coesite (SiO2) in C2/c by an optimally tuned hybrid → calculated electronic band gap 10.01 eV [measured: SiO2 (phase not stated): band gap 9.0 eV (300 K)]
F6 O11 P4 Zr2 in #11 by r2SCAN+rVV10 → ρ 2.70 g/cm^3, energy relative to competing phases 29 meV atom⁻¹, cohesive energy (E_coh) 5.71 eV atom⁻¹
Co2 Li1 Mo1 N4 in #121 by DFT-r2SCAN → ρ 5.15 g/cm^3, energy relative to competing phases 148 meV atom⁻¹, cohesive energy (E_coh) 4.71 eV atom⁻¹, total DOS at the Fermi energy 0.35 per eV per atom
ScCrC2 in P63/mmc by DFT-r2SCAN → mean atomic volume 10.4 Å³ per atom
Nb3O2Br2F9 in P-1, (001) surface by r2SCAN+rVV10 → surface energy 0.10 J/m2
Ba10Ni5O17 in C2/m by DFT-r2SCAN → shear modulus 42 GPa, Young's modulus of elasticity 108 GPa
O5 Sn3 Ti1 in #14 by r2SCAN+rVV10 → ρ 5.60 g/cm^3, energy relative to competing phases 64 meV atom⁻¹, cohesive energy (E_coh) 5.32 eV atom⁻¹
Pd8 Si1 in #12 by DFT-r2SCAN → mean atomic volume 14.8 Å³ per atom
C5 Hf4 Ti1 in #87 by the RPA on the bulk modulus (on r2SCAN's orbitals) → B0 (RPA) 250 GPa
K2 Mo2 O7 in #15, (100)-oriented surface by DFT-r2SCAN → VBM depth below vacuum 7.61 eV
Ga2V3S6 in P-3 by r2SCAN+rVV10 → magnetic moment per atom 0.00 μB/atom
SrAg2O2 in I41/amd, light: 405, lifetime: 1, gap: HSE06, bands: semilocal by HSE06, with r2SCAN's spin-orbit correction → calculated cell absorber Eg 2.66 eV
Cu5 Fe1 Ga6 O13 in #187 by r2SCAN+U → max. atomic moment 3.54 μB, magnetic polarization J 0.00 T, FM stabilisation energy against the most favourable competing order -194 meV per magnetic atom
Ni3Al4 in I4/mmm by DFT-r2SCAN → ρ 5.16 g/cm^3, cohesive energy (E_coh) 4.67 eV atom⁻¹, total DOS at the Fermi energy 0.35 per eV per atom
Al1 Fe2 Pt5 in #123 by DFT-r2SCAN → mean atomic volume 14.4 Å³ per atom
Ni3TiO5 in P63/mmc by r2SCAN+U → mean atomic volume 11.3 Å³ per atom
Fe1 O5 Sc1 Ti1 in #14 by r2SCAN+U → formation energy -2.97 eV atom⁻¹
Al2 Cu2 O5 in #13 by DFT-r2SCAN → max. atomic moment 0.62 μB, magnetic polarization J 0.00 T, FM stabilisation energy against the most favourable competing order -32 meV per magnetic atom
Cr1 N2 Th1 in #123 by DFT-r2SCAN → ρ 9.84 g/cm^3, cohesive energy (E_coh) 6.12 eV atom⁻¹, total DOS at the Fermi energy 0.548 per eV per atom
Li2 Mn1 N2 in #137, (112)-oriented surface by DFT-r2SCAN → work function Φ 2.82 eV
Cu2 Mo1 Te4 in #156, spin-unpolarized by r2SCAN+rVV10 → ρ 7.08 g/cm^3, cohesive energy (E_coh) 3.60 eV atom⁻¹, total DOS at the Fermi energy 0.238 per eV per atom
Cr1 F8 Ti1 in #140 by r2SCAN+U+rVV10 → max. atomic moment 1.58 μB, magnetic polarization J 0.00 T, FM stabilisation energy against the most favourable competing order -26 meV per magnetic atom
S2 Sc1 in #13 by DFT-r2SCAN → formation energy -1.80 eV atom⁻¹
As1 N1 in #198 by DFT-r2SCAN → ρ 5.34 g/cm^3, cohesive energy (E_coh) 3.50 eV atom⁻¹